First-principles data

compound & symmetry & case & functional & remark & result \\
\hline
trigonal B2O6Rb3Y & No. 164 & point defect Vac_B^{×} & r²SCAN & - & change of the net moment by a vacancy 1 μB \\
γ-Ca2GeO4(011) slab & - & - & r²SCAN & - & surface energy 1.17 J/m2 \\
orthorhombic PSY & No. 62 & - & r2SCAN+rVV10 & - & volume 19.8 Å³/atom \\
CeIr2B & I41/amd & (001) surface & r²SCAN & - & surface energy 1.35 J/m2 \\
La16CuSi11 & P-4 & (100) surface & r²SCAN & - & surface energy 0.91 J/m2 \\
Ga7Re(BF4)8 & P1 & (01-1) surface & r²SCAN & - & surface energy 0.15 J/m2 \\
tetragonal F2Li2NiO & No. 139 & - & r2SCAN+rVV10 & - & shear modulus 74 GPa; Young's modulus 185 GPa \\
cubic lead silicide (PbSi7) & No. 215 & - & r²SCAN & - & formation energy 0.17 eV/atom \\
orthorhombic Mg2MnPd5 intermetallic & No. 55 & (201)-oriented surface & r²SCAN & on (201), S next to Mn and Pd, H to Pd & energy of H2S's fragments side by side in r2SCAN -1.63 eV \\
pyroxene-type BiGaO3(010) slab & - & - & r2SCAN+rVV10 & - & ionization energy 4.89 eV \\
Ca3TiO5 & I4/mcm & - & HSE06 & - & calculated band gap 4.43 eV \\
rhombohedral gallium sulfide (Ga2S3) & No. 167 & - & r2SCAN+rVV10 & - & shear modulus 34 GPa; Young's modulus 92 GPa \\